{"formula": "amorphous In-Ga-Zn-O (In:Ga:Zn = 2:1:3)", "case": "H atom (of a hydroxyl; nearest O at 0.987 and 1.83 Å; its O has Zn at 1.99 Å (which has 4 O), Zn at 2.13 Å (4 O), Zn at 2.16 Å (5 O)) at interstitial H (charge +1; as a hydroxyl; nearest metals Zn at 2.3 Å, Zn at 2.5 Å, Zn at 2.5 Å, Zn at 2.6 Å and Ga at 2.8 Å)", "xc": "HSE06 on r²SCAN geometries", "remark": "such values missed their lab check, which had only other elements; a learned potential made the glass", "NQCC C_Q for ²H [MHz]": 0.233, "EFG asymmetry parameter η": 0.01}